ScAs(100) (Fm-3m) on top of TiN(100) (Fm-3m); r2SCAN+rVV10; separation work: 0.925 J/m^2; shortest nearest-neighbour distance across the interface: 2.41 Å; contact potential: 1.54 eV
C49 Si2Zr; r2SCAN+rVV10; W_adh with MgO(001) (DFT, r²SCAN+rVV10): 0.67 J/m^2; specific interfacial energy σ with the (001) face of MgO calculated using r2SCAN+rVV10: 2.27 J/m^2; Wad/W_coh with MgO(001) (r²SCAN+rVV10): 0.20
ZnSe(110) (F-43m) with a CuInSe2(110) (I-42d) overlayer; r2SCAN+rVV10 with HSE06 band edges; VBO (CuInSe2 relative to ZnSe): 0.665 eV; CBO (CuInSe2 relative to ZnSe): -0.935 eV [lab value: the interface of ZnSe with CuInSe2: valence band offset = 0.7 eV (in size, core-level XPS), conduction band offset = 0.84 eV (ZnSe's edge is the higher, from XPS valence offset and band gaps)]
Pm-3m TiRu(100) on R-3m CaGa2As2(11-20); r2SCAN+rVV10; shortest nearest-neighbour distance across the interface: 2.45 Å; interface dipole barrier: 0.104 eV
monolayer ZrS2 on Rh(111); r2SCAN+rVV10 (remark: the sheet didn't stay whole); unrelaxed work of separation W_sep: 2.41 J/m^2; vertical distance between the monolayer and the surface: 2.00 Å; WF of the contact: 5.21 eV; sheet-induced vacuum level shift: 0.141 eV
a-HfSiO4 covered by MgMo; r2SCAN with HSE06 band edges (remark: a learned potential made the glass; doubtful); hole injection barrier: 5.04 eV
NiGe(001) (Pnma)/Si3Ge(210) (P-4m2) [diamond structure (310)] Schottky contact; r2SCAN+rVV10 with HSE06 band edges (remark: this method failed a lab check: a barrier's change between two metals on one substrate); electron injection barrier: 0.536 eV; hole injection barrier: 0.289 eV
a-Ti0.8La0.2O1.63N0.18/4H-SiC interface; r2SCAN with hybrid band edges (remark: a learned potential made the glass); valence band offset (barrier for holes from 4H-SiC into Ti0.8La0.2O1.63N0.18): 1.35 eV
In0.1875Al0.125Ga0.6875As/GaP0.6875As0.3125 interface on a (001) GaAs substrate; HSE06+SOC; CBO (GaP0.6875As0.3125 relative to In0.1875Al0.125Ga0.6875As): 0.230 eV; VBO (In0.1875Al0.125Ga0.6875As relative to GaP0.6875As0.3125): 0.197 eV; computed bandgap of In0.1875Al0.125Ga0.6875As: 1.23 eV; computed bandgap of GaP0.6875As0.3125: 1.66 eV
Ca(111) (Fm-3m) on top of PoO2(111) (Fm-3m); r2SCAN+rVV10 (remark: this method failed a lab check: work of separation); separation work: 9.67 J/m^2
Fm-3m LaN(100) on Cmcm Sr3Sn2O7(100); r2SCAN+rVV10 with HSE06 band edges; VBO (LaN relative to Sr3Sn2O7): 3.08 eV; CBO (LaN relative to Sr3Sn2O7): -0.412 eV
BiInO3(010) (Pna2_1) on top of BAs(110) (F-43m); r2SCAN+rVV10; separation work: 2.55 J/m^2; shortest nearest-neighbour distance across the interface: 1.41 Å; interface dipole barrier: -2.22 eV